First-principles data

Task: estimate the rev-vdW-DF2//r2SCAN+rVV10 result for the reaction Br* + H* → HBr(g) (recombinative desorption) at the two atoms of the upper terrace's last dimer (Si-Br and Si-H) on otherwise H-terminated Si(001)-(2×1) with rebonded SB steps (4.73 nm² surface cell) (remark: not checked against measurements; a structure isn't fully relaxed).
Answer: energy of reaction to the separated products 2.79 eV